Relaxed structures from a DFT study of these cases:
- a Si dangling bond (backed by three N) with added O near the interface of Si3N4 on the polar faces of Al0.25Ga0.75N
- a Si dangling bond (backed by three N) near the interface of Si3N4 on the polar faces of Al0.25Ga0.75N

They can include metastable forms and reference structures, such as a clean host or a free molecule. Learned potentials proposed many of the starting structures, and made any amorphous part.

A periodic cell (Al20Ga55H20N146OSi50, charge -1), relaxed in r2SCAN:
292
Lattice="11.4786 0 0 -0.4415 11.4701 0 -0.3003 -0.2072 23.7841" pbc="T T T"
H 7.295 10.291 0.033
N 10.202 1.204 0.477
N 0.04 6.639 0.539
Al 4.785 6.367 0.556
N 9.173 4.411 0.675
N 6.13 4.94 0.733
N 6.992 1.966 0.788
N 3.834 2.717 0.829
N 0.761 3.532 0.839
N 5.251 8.185 0.834
N 10.558 9.683 0.826
N 4.297 11.094 0.783
N 3.091 5.839 0.869
N 8.286 7.365 0.926
N 2.122 8.917 0.851
N 1.633 0.423 0.954
N 7.477 10.418 1.018
Ga 8.735 2.504 1.242
Ga 10.125 7.855 1.329
Al 9.25 10.974 1.321
Ga 6.539 0.27 1.427
Ga 3.358 0.905 1.444
Al 0.409 1.693 1.358
Ga 5.693 3.191 1.409
Ga 2.622 4.14 1.441
Ga 10.951 4.877 1.394
Ga 7.801 5.561 1.446
Ga 1.804 7.064 1.378
Al 0.833 10.195 1.42
Ga 3.894 9.35 1.53
Ga 6.977 8.627 1.573
N 9.228 10.948 3.239
N 0.359 1.767 3.274
N 8.79 2.521 3.254
N 10.961 4.853 3.308
N 10.096 7.847 3.292
N 0.856 10.084 3.331
N 6.526 0.212 3.378
N 3.487 0.97 3.39
N 5.663 3.322 3.365
N 2.581 4.083 3.386
N 7.821 5.549 3.37
N 1.733 7.12 3.366
N 3.89 9.343 3.444
N 4.81 6.357 3.517
N 6.946 8.624 3.473
Ga 1.683 0.455 3.919
Ga 10.098 1.253 3.941
Ga 6.993 2.023 3.932
Ga 9.194 4.297 3.947
Al 3.083 5.859 3.916
Ga 10.542 9.652 3.929
Ga 3.902 2.777 3.981
Ga 0.815 3.537 3.952
Al 6.05 5.094 3.955
Ga -0.03 6.615 3.983
Ga 8.321 7.34 3.977
Al 5.202 8.063 4.025
Al 2.136 8.86 4
Ga 7.453 10.44 3.974
Ga 4.341 11.157 4.041
N 1.691 0.466 5.896
N 10.097 1.234 5.897
N 6.989 1.959 5.908
N 3.89 2.761 5.931
N 0.775 3.55 5.915
N 9.255 4.304 5.902
N 6.118 5.033 5.87
N 2.975 5.847 5.869
N -0.036 6.566 5.941
N 8.333 7.364 5.918
N 5.194 8.163 5.923
N 2.159 8.858 5.905
N 10.533 9.657 5.885
N 7.424 10.465 5.93
N 4.365 11.144 5.996
Al 6.546 0.219 6.533
Ga 8.76 2.506 6.509
Ga 5.669 3.266 6.529
Ga 2.566 4.063 6.522
Al 10.983 4.807 6.516
Ga 7.87 5.558 6.494
Ga 4.774 6.327 6.471
Al 1.716 7.099 6.495
Ga 10.109 7.876 6.528
Ga 6.975 8.651 6.506
Al 3.891 9.378 6.529
Ga 0.829 10.151 6.547
Ga 9.211 10.923 6.541
Ga 3.451 0.977 6.561
Ga 0.385 1.748 6.553
N 6.536 0.219 8.441
N 10.992 4.794 8.417
N 7.829 5.557 8.437
N 1.721 7.104 8.388
N 3.916 9.338 8.422
N 3.419 1.007 8.529
N 0.417 1.706 8.53
N 8.757 2.506 8.456
N 5.629 3.284 8.496
N 2.609 4.009 8.49
N 4.827 6.32 8.465
N 10.106 7.915 8.476
N 6.948 8.631 8.456
N 0.844 10.198 8.526
N 9.212 10.919 8.497
Ga 9.199 4.316 9.026
Al 6.103 5.039 9.038
Ga -0.04 6.606 9.025
Ga 8.314 7.362 9.013
Al 5.22 8.091 9.018
Ga 10.087 1.24 9.107
Ga 6.979 2.003 9.089
Al 3.897 2.761 9.102
Ga 0.842 3.522 9.13
Ga 3.026 5.821 9.078
Ga 2.151 8.863 9.113
Ga 7.428 10.411 9.083
Ga 4.306 11.14 9.064
Al 1.716 0.459 9.168
Ga 10.558 9.696 9.187
N 6.128 5.004 10.94
N 8.344 7.382 10.925
N 5.209 8.089 10.913
N 3.902 2.766 11.004
N 9.194 4.314 10.952
N 2.964 5.844 11.034
N -0.018 6.644 10.95
N 7.431 10.412 11.048
N 4.261 11.052 11.008
N 1.687 0.457 11.098
N 10.068 1.297 11.055
N 7.039 1.982 11.064
N 0.817 3.497 11.134
N 2.178 8.808 11.083
N 10.558 9.756 11.212
Ga 10.966 4.868 11.524
Ga 6.464 0.169 11.586
Al 8.785 2.58 11.576
Ga 5.67 3.233 11.625
Ga 7.859 5.621 11.578
Ga 4.783 6.275 11.551
Ga 10.098 7.902 11.601
Ga 6.981 8.596 11.559
Al 3.928 9.269 11.604
Ga 3.477 0.972 11.71
Al 0.351 1.709 11.653
Al 1.67 7.071 11.673
Ga 2.603 4.062 11.779
Ga 9.13 11.026 11.753
Ga 0.943 10.118 11.868
H 0.224 1.512 13.23
H 3.733 1.128 13.29
N 6.092 0.005 13.417
N 8.94 2.944 13.384
N 6.977 8.28 13.449
N 10.791 5.2 13.451
N 8.072 5.769 13.497
N 5.005 6.11 13.452
N 1.393 7.146 13.546
N 9.991 7.816 13.495
N 4.056 8.691 13.557
N 5.573 3.142 13.724
N 2.95 4.277 13.654
N 9.019 -0.005 13.802
N 1.572 9.824 13.817
H 6.546 3.391 13.941
H -0.018 4.533 13.869
Si 9.145 4.564 13.933
Si 8.393 7.414 14.005
Si 5.487 7.617 14.044
H 4.257 9.625 13.953
Si -0.215 6.839 14.114
Si 4.553 4.656 14.209
H 0.444 2.648 14.287
Si 2.382 8.336 14.318
Si 5.596 1.339 14.441
H 9.317 10.969 14.353
Si 6.953 11.181 14.481
Si 8.835 1.719 14.563
N 0.55 3.386 14.997
N 7.255 1.382 15.139
Si 2.172 3.897 15.117
Si 0.89 10.595 15.108
N 1.517 0.798 15.365
N 10.664 10.64 15.532
N 9.202 4.317 15.6
N 3.365 2.73 15.697
N 8.463 7.854 15.712
N 4.651 0.454 15.761
N 10.093 1.832 15.763
N 5.686 7.65 15.756
N 6.583 10.172 15.781
N 4.704 4.831 15.942
N -0.383 6.79 15.866
Si 10.616 3.453 16.022
N 2.803 8.033 16.008
Si -0.106 0.801 16.133
Si 3.016 1.17 16.132
H 9.045 5.11 16.21
N 1.95 5.248 16.246
Si 7.033 8.586 16.295
Si 9.806 7.582 16.748
N 1.28 10.015 16.748
Si 4.534 3.337 16.829
Si 4.368 7.914 16.757
Si 5.263 10.856 16.774
H 6.426 2.062 16.92
Si 0.5 5.747 17.003
Si 3.442 5.387 17.062
Si -0.37 10.194 17.154
N 4.238 9.568 17.377
N 11.076 4.202 17.462
Si 2.505 9.156 17.451
N 5.69 2.356 17.567
H 6.816 6.047 17.68
N 2.577 1.341 17.775
N 10.296 8.912 17.794
N -0.149 0.312 17.858
N 9.403 6.428 17.937
N 6.841 0.113 18.026
N 3.487 3.988 18.046
N 4.056 6.689 17.964
N 7.085 8.768 18.005
H 2.023 0.603 18.182
N 0.606 6.741 18.438
H 8.727 2.135 18.542
Si 7.929 5.991 18.64
Si 7.365 10.359 18.737
Si 2.675 2.713 18.786
Si 10.06 3.881 18.898
Si 5.892 1.266 19.004
N 9.645 2.201 18.974
N 8.356 4.422 19.171
Si 10.57 6.503 19.226
N 2.102 8.84 19.186
Si 10.36 0.68 19.279
N 8.975 10.669 19.357
Si 10.103 9.289 19.499
Si 6.502 8.124 19.57
Si 4.285 6.27 19.712
N 4.973 -0.097 19.807
N 1.318 3.016 19.83
Si 1.607 7.256 19.793
N 3.849 2.254 19.929
N 10.934 4.965 19.924
N 5.431 4.872 20
N 2.563 5.847 20.125
N 7.499 6.858 20.092
N 4.892 7.933 20.1
N 6.423 2.455 20.209
N 9.897 7.761 20.168
N 6.645 9.75 20.177
Si 7.112 4.033 20.268
N 2.134 0.306 20.357
Si 1.712 10.049 20.437
Si 1.131 4.645 20.471
N -0.035 9.88 20.452
Si 3.77 0.71 20.645
Si 4.909 3.333 20.593
Si 4.777 9.713 20.661
Si 1.126 1.585 20.913
N 10.985 0.929 20.997
H -0.392 10.697 20.965
Si 8.692 7.367 21.325
N 0.704 7.36 21.408
H 0.161 8.222 21.367
N 3.129 9.855 21.532
Si 7.259 10.088 21.778
N 8.366 0.278 22.023
N 7.354 4.335 21.995
N 4.536 3.56 22.241
N 0.77 4.822 22.179
N 9.549 6.026 22.212
N 8.218 8.749 22.171
N 4.047 0.909 22.323
N 5.524 10.134 22.264
H 7.566 0.817 22.378
Si 9.805 1.255 22.383
N 1.665 2.284 22.397
N 10.106 3.032 22.375
Si -0.159 6.238 22.507
O 5.126 6.177 22.626
Si 8.954 4.404 22.686
Si 5.772 4.708 22.757
Si 4.039 10.81 22.819
Si 3.429 2.388 22.896
Si 0.373 3.346 22.902
H 5.076 8.261 23.638
H 1.91 8.696 23.615
H 10.205 9.455 23.586
H 7.907 7.315 23.701

A periodic cell (Al20Ga55H20N146OSi50, charge -1), relaxed in r2SCAN:
292
Lattice="11.4786 0 0 -0.4415 11.4701 0 -0.3003 -0.2072 23.7841" pbc="T T T"
H 7.261 10.263 0.02
N 10.193 1.195 0.471
N 0.036 6.627 0.542
N 9.166 4.406 0.685
N 6.986 1.967 0.792
N 3.83 2.706 0.839
N 0.742 3.516 0.841
N 6.08 5.009 0.794
N 2.121 8.889 0.839
N 10.561 9.675 0.819
N 4.301 11.066 0.773
N 1.632 0.41 0.946
N 8.3 7.36 0.927
N 5.237 7.993 0.948
N 3.093 5.788 0.985
N 7.462 10.398 1.002
Ga 8.734 2.492 1.238
Ga 10.124 7.853 1.327
Al 9.235 10.952 1.303
Ga 6.534 0.253 1.413
Ga 3.364 0.874 1.429
Al 0.4 1.67 1.351
Ga 5.687 3.183 1.401
Ga 10.945 4.87 1.399
Ga 1.792 7.045 1.376
Ga 3.95 9.259 1.447
Al 0.844 10.176 1.407
Ga 2.576 4.083 1.469
Ga 7.819 5.569 1.454
Al 4.758 6.299 1.477
Ga 6.912 8.592 1.516
N 9.223 10.932 3.227
N 0.351 1.746 3.27
N 8.786 2.508 3.254
N 10.959 4.838 3.314
N 10.099 7.834 3.292
N 0.853 10.069 3.322
N 6.524 0.194 3.368
N 3.486 0.946 3.382
N 5.659 3.303 3.365
N 2.565 4.036 3.418
N 7.819 5.536 3.38
N 4.808 6.291 3.418
N 1.728 7.104 3.381
N 3.881 9.321 3.42
N 6.958 8.606 3.461
Ga 1.681 0.436 3.908
Ga 10.091 1.231 3.935
Ga 6.992 1.997 3.923
Ga 9.195 4.279 3.95
Al 3.034 5.814 3.925
Ga 10.54 9.642 3.92
Ga 3.899 2.74 3.987
Ga 0.795 3.507 3.965
Al 6.079 5.04 3.982
Ga -0.037 6.604 3.988
Ga 8.324 7.34 3.97
Al 5.208 8.068 3.971
Al 2.138 8.852 3.986
Ga 7.45 10.416 3.955
Ga 4.337 11.123 4.018
N 1.689 0.454 5.89
N 10.093 1.219 5.893
N 6.985 1.948 5.903
N 3.891 2.741 5.935
N 0.768 3.535 5.925
N 9.25 4.291 5.905
N 6.106 5.029 5.871
N 2.986 5.833 5.859
N -0.038 6.55 5.945
N 8.334 7.35 5.916
N 5.186 8.122 5.879
N 2.156 8.845 5.898
N 10.53 9.645 5.879
N 7.419 10.45 5.92
N 4.365 11.124 5.983
Al 6.543 0.204 6.523
Ga 8.757 2.491 6.508
Ga 5.666 3.248 6.532
Ga 2.564 4.042 6.52
Al 10.978 4.795 6.521
Ga 7.871 5.55 6.495
Ga 4.769 6.316 6.501
Al 1.715 7.089 6.487
Ga 10.108 7.867 6.526
Ga 6.967 8.635 6.486
Al 3.891 9.357 6.507
Ga 0.827 10.138 6.541
Ga 9.204 10.908 6.535
Ga 3.45 0.953 6.556
Ga 0.38 1.729 6.553
N 6.533 0.211 8.433
N 10.989 4.786 8.42
N 7.825 5.548 8.435
N 1.722 7.092 8.381
N 6.941 8.621 8.441
N 3.919 9.324 8.406
N 3.418 0.996 8.526
N 0.414 1.695 8.53
N 8.755 2.497 8.455
N 5.628 3.277 8.495
N 2.608 4 8.487
N 4.824 6.311 8.472
N 10.104 7.907 8.473
N 0.843 10.188 8.52
N 9.209 10.91 8.493
Ga 9.196 4.307 9.026
Al 6.103 5.029 9.044
Ga -0.042 6.599 9.023
Ga 8.31 7.357 9.007
Al 5.219 8.085 9.02
Ga 10.084 1.23 9.106
Ga 6.978 1.993 9.089
Al 3.895 2.751 9.1
Ga 0.839 3.512 9.13
Ga 3.019 5.811 9.084
Ga 2.152 8.854 9.105
Ga 7.424 10.402 9.075
Ga 4.306 11.128 9.057
Al 1.715 0.449 9.165
Ga 10.557 9.689 9.184
N 6.126 5.001 10.942
N -0.019 6.641 10.948
N 8.341 7.38 10.919
N 5.208 8.086 10.911
N 3.899 2.762 11.002
N 9.193 4.312 10.952
N 2.963 5.84 11.035
N 7.428 10.41 11.042
N 4.26 11.047 11.002
N 1.683 0.452 11.093
N 10.066 1.294 11.053
N 7.038 1.98 11.063
N 0.816 3.493 11.133
N 2.177 8.805 11.077
N 10.556 9.753 11.207
Ga 10.965 4.866 11.525
Ga 6.461 0.167 11.586
Al 8.784 2.579 11.578
Ga 5.667 3.229 11.627
Ga 7.858 5.62 11.579
Ga 4.781 6.273 11.553
Ga 10.096 7.899 11.597
Ga 6.98 8.595 11.557
Al 3.926 9.266 11.601
Ga 3.472 0.966 11.709
Al 0.349 1.705 11.653
Al 1.668 7.071 11.673
Ga 2.602 4.057 11.782
Ga 9.128 11.024 11.752
Ga 0.941 10.115 11.866
H 0.226 1.511 13.231
H 3.71 1.122 13.285
N 6.092 0.02 13.419
N 8.943 2.95 13.384
N 6.978 8.285 13.446
N 10.793 5.205 13.452
N 8.073 5.774 13.496
N 5.005 6.116 13.452
N 1.393 7.156 13.546
N 9.99 7.82 13.491
N 4.056 8.699 13.553
N 5.572 3.149 13.725
N 2.948 4.284 13.656
N 9.021 0.002 13.801
N 1.571 9.835 13.815
H 6.545 3.401 13.938
H -0.018 4.54 13.873
Si 9.147 4.57 13.933
H 4.258 9.633 13.946
Si 8.393 7.42 14.005
Si 5.487 7.625 14.043
Si -0.215 6.847 14.115
Si 4.551 4.665 14.212
H 0.444 2.656 14.298
Si 2.381 8.348 14.317
Si 5.606 1.353 14.449
H 9.32 10.976 14.353
Si 6.955 11.193 14.48
Si 8.841 1.727 14.564
N 0.55 3.396 15.005
N 7.261 1.394 15.14
Si 2.171 3.909 15.122
Si 0.896 10.611 15.109
N 1.527 0.813 15.375
N 10.67 10.657 15.532
N 9.201 4.327 15.602
N 3.369 2.748 15.704
N 8.464 7.866 15.71
N 4.659 0.476 15.768
N 10.096 1.843 15.766
N 5.688 7.665 15.753
N 6.585 10.187 15.781
N 4.704 4.848 15.943
N -0.385 6.801 15.866
Si 10.615 3.465 16.031
N 2.806 8.05 16.004
Si -0.099 0.817 16.137
Si 3.023 1.188 16.144
H 9.04 5.12 16.209
N 1.948 5.264 16.246
Si 7.036 8.601 16.292
N 1.284 10.029 16.748
Si 4.535 3.357 16.84
Si 9.804 7.595 16.75
Si 4.37 7.934 16.752
Si 5.269 10.876 16.779
H 6.427 2.084 16.926
Si 0.498 5.762 17.007
Si 3.44 5.406 17.061
Si -0.366 10.209 17.155
N 4.241 9.587 17.374
N 11.072 4.219 17.469
Si 2.508 9.171 17.454
N 5.697 2.383 17.578
H 6.819 6.053 17.684
N 2.597 1.364 17.791
N 10.299 8.927 17.793
N -0.14 0.33 17.86
N 9.401 6.441 17.939
N 6.856 0.139 18.025
N 3.486 4.011 18.05
N 4.053 6.711 17.956
N 7.091 8.789 17.999
H 2.051 0.622 18.203
N 0.606 6.758 18.44
H 8.727 2.153 18.549
Si 7.928 6.005 18.65
Si 7.378 10.379 18.73
Si 2.673 2.743 18.8
Si 10.06 3.899 18.914
Si 5.916 1.295 19.012
N 9.647 2.219 18.977
N 8.356 4.443 19.207
Si 10.569 6.522 19.228
N 2.101 8.859 19.186
Si 10.367 0.698 19.28
N 8.985 10.687 19.353
Si 10.109 9.306 19.501
Si 6.503 8.15 19.564
Si 4.287 6.303 19.7
N 4.977 -0.042 19.796
N 1.295 3.039 19.824
Si 1.605 7.277 19.797
N 10.934 4.99 19.933
N 3.81 2.318 19.989
N 5.426 4.907 19.996
N 2.566 5.873 20.13
N 7.499 6.886 20.089
N 4.887 7.972 20.077
N 6.403 2.491 20.232
N 9.9 7.78 20.17
N 6.65 9.775 20.166
Si 7.102 4.069 20.304
N 2.142 0.333 20.361
N -0.026 9.901 20.45
Si 1.722 10.077 20.434
Si 1.129 4.666 20.476
Si 4.896 3.387 20.622
Si 3.777 0.751 20.656
Si 4.789 9.755 20.651
Si 1.129 1.609 20.913
N 10.99 0.947 20.998
H -0.387 10.712 20.969
Si 8.687 7.393 21.326
N 0.701 7.375 21.416
H 0.16 8.239 21.376
N 3.143 9.899 21.516
Si 7.263 10.12 21.769
N 8.366 0.311 21.999
N 7.33 4.343 22.043
N 0.771 4.837 22.188
N 9.539 6.041 22.215
N 8.233 8.787 22.161
N 5.539 10.192 22.239
H 7.559 0.855 22.326
N 4.072 0.952 22.333
N 4.512 3.669 22.275
Si 9.803 1.27 22.376
N 1.667 2.307 22.398
N 10.101 3.048 22.379
O 5.454 6.344 22.419
Si -0.169 6.248 22.507
Si 8.94 4.417 22.694
Si 5.748 4.801 22.828
Si 4.056 10.831 22.813
Si 3.431 2.426 22.902
Si 0.366 3.357 22.902
H 5.208 7.003 23.127
H 1.895 8.649 23.602
H 10.202 9.442 23.579
H 7.92 7.282 23.7

A periodic cell (Al20Ga55H20N146OSi50, charge -1), relaxed in r2SCAN:
292
Lattice="11.4786 0 0 -0.4415 11.4701 0 -0.3003 -0.2072 23.7841" pbc="T T T"
H 7.256 10.287 0.017
N 10.192 1.197 0.471
N 0.031 6.628 0.54
N 9.167 4.405 0.681
N 6.987 1.961 0.793
N 3.826 2.708 0.835
N 0.739 3.516 0.839
N 6.082 4.992 0.795
N 2.114 8.893 0.833
N 10.553 9.675 0.814
N 4.297 11.077 0.773
N 1.627 0.411 0.949
N 8.29 7.355 0.919
N 5.233 8.045 0.935
N 3.08 5.794 0.989
N 7.462 10.407 1
Ga 8.734 2.495 1.23
Al 0.396 1.674 1.347
Ga 10.12 7.849 1.315
Al 9.238 10.961 1.3
Ga 6.531 0.261 1.416
Ga 3.356 0.889 1.425
Ga 5.689 3.184 1.383
Ga 10.94 4.869 1.394
Ga 7.81 5.555 1.442
Al 4.767 6.264 1.409
Ga 1.779 7.046 1.372
Al 0.831 10.18 1.403
Ga 2.571 4.082 1.459
Ga 6.965 8.614 1.531
Ga 3.902 9.315 1.47
N 9.22 10.932 3.225
N 0.349 1.748 3.268
N 8.785 2.508 3.25
N 10.958 4.839 3.31
N 10.092 7.835 3.284
N 0.852 10.069 3.318
N 6.521 0.194 3.37
N 3.484 0.945 3.379
N 5.655 3.305 3.359
N 2.567 4.039 3.41
N 7.82 5.537 3.374
N 4.817 6.315 3.372
N 1.723 7.11 3.375
N 3.887 9.314 3.411
N 6.944 8.605 3.451
Ga 1.677 0.438 3.905
Ga 10.089 1.235 3.933
Ga 6.99 2.004 3.919
Ga 9.194 4.28 3.945
Al 3.039 5.821 3.898
Ga 10.538 9.641 3.917
Ga 3.899 2.742 3.981
Ga 0.796 3.511 3.961
Al 6.076 5.046 3.962
Ga -0.042 6.604 3.983
Ga 8.323 7.333 3.967
Al 5.207 8.064 3.994
Al 2.132 8.851 3.986
Ga 7.448 10.422 3.959
Ga 4.336 11.131 4.022
N 2.991 5.837 5.841
N 1.687 0.454 5.886
N 10.092 1.22 5.891
N 6.984 1.95 5.899
N 3.889 2.742 5.93
N 0.767 3.538 5.92
N 9.248 4.293 5.901
N 6.101 5.034 5.856
N -0.038 6.552 5.94
N 8.33 7.353 5.91
N 5.185 8.124 5.884
N 2.158 8.848 5.894
N 10.53 9.645 5.875
N 7.417 10.449 5.917
N 4.363 11.123 5.981
Al 6.542 0.207 6.523
Ga 8.756 2.493 6.506
Ga 5.665 3.252 6.526
Ga 2.565 4.047 6.513
Al 10.977 4.796 6.518
Ga 7.867 5.55 6.489
Ga 4.767 6.313 6.503
Al 1.716 7.088 6.481
Ga 10.107 7.867 6.525
Ga 6.969 8.636 6.493
Al 3.889 9.359 6.514
Ga 0.826 10.139 6.54
Ga 9.205 10.909 6.535
Ga 3.448 0.956 6.556
Ga 0.38 1.731 6.551
N 6.533 0.211 8.431
N 10.988 4.787 8.416
N 7.822 5.549 8.429
N 1.723 7.092 8.375
N 6.941 8.621 8.443
N 3.918 9.325 8.408
N 3.418 0.996 8.523
N 0.414 1.696 8.526
N 8.754 2.498 8.452
N 5.627 3.279 8.489
N 2.608 4.002 8.48
N 4.824 6.311 8.47
N 10.103 7.907 8.47
N 0.842 10.187 8.517
N 9.208 10.91 8.491
Ga 9.195 4.308 9.024
Al 6.102 5.029 9.045
Ga -0.041 6.599 9.021
Ga 8.31 7.356 9.008
Al 5.218 8.086 9.023
Ga 10.084 1.231 9.105
Ga 6.977 1.995 9.087
Al 3.894 2.753 9.098
Ga 0.839 3.513 9.128
Ga 3.018 5.811 9.085
Ga 2.15 8.853 9.106
Ga 7.423 10.404 9.079
Ga 4.305 11.13 9.06
Al 1.714 0.448 9.164
Ga 10.556 9.689 9.185
N 9.192 4.313 10.948
N 6.125 5 10.942
N -0.018 6.641 10.946
N 8.341 7.379 10.919
N 5.208 8.086 10.912
N 3.899 2.763 10.999
N 2.963 5.84 11.034
N 7.427 10.41 11.043
N 4.26 11.047 11.003
N 1.681 0.45 11.088
N 10.066 1.294 11.051
N 7.037 1.981 11.06
N 0.816 3.493 11.13
N 2.177 8.804 11.077
N 10.555 9.752 11.206
Ga 10.966 4.865 11.525
Ga 6.461 0.169 11.588
Al 8.784 2.579 11.576
Ga 5.666 3.228 11.63
Ga 7.858 5.619 11.581
Ga 4.781 6.273 11.557
Ga 10.096 7.898 11.599
Ga 6.98 8.594 11.56
Al 3.926 9.266 11.605
Ga 3.469 0.966 11.709
Al 0.35 1.705 11.65
Al 1.668 7.07 11.675
Ga 2.603 4.057 11.785
Ga 9.128 11.024 11.755
Ga 0.942 10.114 11.869
H 0.228 1.51 13.228
H 3.689 1.116 13.282
N 6.094 0.025 13.42
N 8.945 2.949 13.382
N 6.978 8.284 13.447
N 10.794 5.203 13.451
N 8.075 5.772 13.496
N 5.007 6.116 13.454
N 1.394 7.154 13.546
N 9.991 7.818 13.492
N 4.057 8.698 13.555
N 5.574 3.149 13.727
N 2.95 4.286 13.657
N 9.024 0 13.799
N 1.572 9.831 13.815
H 6.547 3.403 13.938
H -0.016 4.537 13.873
Si 9.149 4.569 13.934
Si 8.394 7.419 14.008
Si 5.488 7.625 14.048
H 4.257 9.632 13.952
Si -0.214 6.845 14.118
Si 4.552 4.665 14.217
H 0.45 2.658 14.299
Si 2.383 8.344 14.322
H 9.322 10.975 14.353
Si 5.614 1.356 14.458
Si 6.958 11.192 14.482
Si 8.846 1.727 14.564
N 0.554 3.399 15.005
N 7.269 1.394 15.144
Si 2.175 3.911 15.126
Si 0.898 10.608 15.11
N 1.53 0.81 15.372
N 10.672 10.655 15.531
N 9.203 4.323 15.602
N 3.373 2.747 15.702
N 8.465 7.864 15.711
N 4.663 0.476 15.767
N 10.102 1.842 15.762
N 5.689 7.665 15.758
N 6.587 10.186 15.782
N 4.705 4.848 15.947
N -0.384 6.798 15.867
Si 10.618 3.464 16.033
N 2.809 8.045 16.008
Si -0.095 0.814 16.136
Si 3.026 1.187 16.142
H 9.038 5.114 16.211
N 1.952 5.264 16.25
Si 7.037 8.6 16.296
N 1.285 10.024 16.747
Si 4.537 3.357 16.842
Si 9.805 7.59 16.753
Si 4.373 7.927 16.764
Si 5.27 10.874 16.783
H 6.433 2.086 16.936
Si 0.501 5.76 17.01
Si 3.443 5.407 17.073
Si -0.365 10.206 17.154
N 4.241 9.586 17.373
N 11.075 4.216 17.471
Si 2.51 9.169 17.455
N 5.696 2.381 17.581
H 6.822 6.052 17.684
N 2.595 1.359 17.787
N 10.298 8.924 17.793
N -0.139 0.327 17.858
N 9.403 6.437 17.941
N 6.849 0.137 18.029
N 3.484 4.006 18.049
N 4.057 6.709 17.973
N 7.091 8.79 18.001
H 2.046 0.618 18.196
N 0.607 6.757 18.441
H 8.708 2.158 18.6
Si 7.928 6 18.653
Si 7.374 10.38 18.734
Si 2.681 2.735 18.8
Si 10.06 3.899 18.914
Si 5.905 1.295 19.02
N 9.651 2.217 18.975
N 8.359 4.44 19.207
Si 10.571 6.519 19.23
N 2.103 8.857 19.188
Si 10.366 0.695 19.276
N 8.984 10.686 19.351
Si 10.108 9.303 19.502
Si 6.503 8.148 19.567
Si 4.301 6.296 19.738
N 4.978 -0.063 19.806
N 1.312 3.035 19.832
Si 1.61 7.272 19.796
N 10.941 4.985 19.933
N 3.84 2.298 19.965
N 5.433 4.888 19.98
N 2.566 5.867 20.133
N 7.499 6.885 20.089
N 4.889 7.976 20.078
N 6.417 2.479 20.239
N 9.899 7.776 20.172
N 6.653 9.773 20.172
Si 7.106 4.065 20.314
N 2.142 0.328 20.361
Si 1.72 10.071 20.437
Si 1.139 4.664 20.478
N -0.027 9.897 20.451
Si 4.906 3.376 20.628
Si 3.778 0.742 20.653
Si 4.788 9.738 20.658
Si 1.129 1.603 20.914
N 10.989 0.943 20.997
H -0.388 10.71 20.968
Si 8.684 7.389 21.327
N 0.702 7.373 21.416
H 0.157 8.235 21.373
N 3.138 9.887 21.528
Si 7.266 10.114 21.771
N 8.365 0.307 22
N 7.327 4.35 22.039
N 0.771 4.833 22.19
N 9.54 6.041 22.216
N 8.242 8.788 22.166
N 4.063 0.947 22.332
H 7.554 0.862 22.297
N 4.502 3.658 22.27
N 5.537 10.175 22.254
Si 9.802 1.27 22.368
N 1.661 2.298 22.402
N 10.098 3.045 22.377
Si -0.171 6.245 22.499
O 5.338 6.372 22.491
Si 8.928 4.417 22.685
Si 5.701 4.886 22.8
Si 4.052 10.832 22.807
Si 3.431 2.43 22.894
Si 0.362 3.353 22.897
H 1.891 8.656 23.595
H 10.189 9.443 23.574
H 7.893 7.269 23.691
H 5.006 7.673 23.689
